* Mo [Im$\bar{3}$m], substitutional Cl-S pair (both on Mo sites), separated by 4.49 Å in a supercell with 108 lattice sites, nominal site-to-site distance 4.46 Å, 1 host atom adjacent to both: DFT (r2SCAN) relaxation volume difference ΔΩ$_{rel}$ (pair minus sum of isolated defects) -0.1 Å^3, largest shift in position of any host atom 0.07 Å, net Bader charge of chlorine -0.79 e, shortest Cl-Mo interatomic distance 2.50 Å, displacement of Cl from the ideal lattice site 0.46 Å, net Bader charge of sulfur -1.03 e